{"formula": "Ta2S3 (tantalum sulfide)", "sg": "No. 11", "xc": "r2SCAN", "average partial charge on tantalum by Bader partitioning [e]": 1.61, "average partial charge on sulfur by Bader partitioning [e]": -1.08}
{"formula": "PtCOCl2", "sg": "No. 84", "xc": "r²SCAN+rVV10", "average partial charge on platinum by Bader partitioning [e]": 0.69, "average partial charge on carbon by Bader partitioning [e]": 1.17, "average partial charge on oxygen by Bader partitioning [e]": -1.16, "average partial charge on chlorine by Bader partitioning [e]": -0.35}
{"formula": "La3Ag4Zn4", "sg": "Immm", "xc": "r2SCAN", "average partial charge on lanthanum by Bader partitioning [e]": 1.38, "average partial charge on silver by Bader partitioning [e]": -0.62, "average partial charge on zinc by Bader partitioning [e]": -0.41}
{"formula": "Hf2CS", "sg": "No. 160", "xc": "r2SCAN", "average partial charge on hafnium by Bader partitioning [e]": 1.81, "average partial charge on carbon by Bader partitioning [e]": -2.23, "average partial charge on sulfur by Bader partitioning [e]": -1.39}
{"formula": "TlICl", "sg": "No. 139", "xc": "r²SCAN+rVV10", "average partial charge on thallium by Bader partitioning [e]": 0.72, "average partial charge on iodine by Bader partitioning [e]": -0.05, "average partial charge on chlorine by Bader partitioning [e]": -0.67}
{"formula": "CsLiTiF6 (cesium lithium titanium fluoride)", "sg": "No. 60", "xc": "r2SCAN", "average partial charge on cesium by Bader partitioning [e]": 0.95, "average partial charge on lithium by Bader partitioning [e]": 0.92, "average partial charge on titanium by Bader partitioning [e]": 2.54, "average partial charge on fluorine by Bader partitioning [e]": -0.74}
{"formula": "CdAl4O7 (cadmium aluminum oxide)", "sg": "No. 15", "xc": "r2SCAN", "average partial charge on cadmium by Bader partitioning [e]": 1.37, "average partial charge on aluminum by Bader partitioning [e]": 2.57, "average partial charge on oxygen by Bader partitioning [e]": -1.66}
{"formula": "Tl3CeBr7 (thallium cerium bromide)", "sg": "No. 8", "xc": "r²SCAN+rVV10", "average partial charge on thallium by Bader partitioning [e]": 0.71, "average partial charge on cerium by Bader partitioning [e]": 2.05, "average partial charge on bromine by Bader partitioning [e]": -0.60}
{"formula": "KCoRhSe3 (potassium cobalt rhodium selenide)", "sg": "No. 11", "xc": "r2SCAN", "average partial charge on potassium by Bader partitioning [e]": 0.82, "average partial charge on cobalt by Bader partitioning [e]": 0.64, "average partial charge on rhodium by Bader partitioning [e]": 0.35, "average partial charge on selenium by Bader partitioning [e]": -0.60}
{"formula": "intermetallic MgPtZn", "sg": "No. 189", "xc": "r2SCAN", "average partial charge on magnesium by Bader partitioning [e]": 1.61, "average partial charge on platinum by Bader partitioning [e]": -1.90, "average partial charge on zinc by Bader partitioning [e]": 0.28}
{"formula": "AgPtO3 (silver platinum oxide)", "sg": "No. 148", "xc": "r2SCAN", "average partial charge on silver by Bader partitioning [e]": 0.89, "average partial charge on platinum by Bader partitioning [e]": 1.72, "average partial charge on oxygen by Bader partitioning [e]": -0.87}
{"formula": "Mg2MnPd9", "sg": "P4/mmm", "xc": "r2SCAN", "average partial charge on magnesium by Bader partitioning [e]": 1.62, "average partial charge on manganese by Bader partitioning [e]": 0.98, "average partial charge on palladium by Bader partitioning [e]": -0.47}